First-principles data

Within vdW-DF-cx, L12 Pd3Pu is found to have a density of states within about 0.2 eV of the Fermi level of 5.699 states/eV per atom and a mean Fermi velocity of 0.825 10⁵ m/s.
Within r2SCAN, La2AsTe in P4/mmm is found to have a density of states within about 0.2 eV of the Fermi level of 0.397 states/eV per atom and a mean Fermi velocity of 6.644 10⁵ m/s.
Within MACE-MPA-0 (machine-learned potential), ZnNiYSi2 in I-4m2 is found to have a formation energy of -0.7 eV per atom.
Within r2SCAN, a (11-20) slab of hafnium disilicide (HfSi2) in P6_222 (thickness t = 10.6 Å) is found to have a work function of 3.4 eV. Experimentally, HfSi2 (Cmcm) has a work function of 4.51 eV (298 K).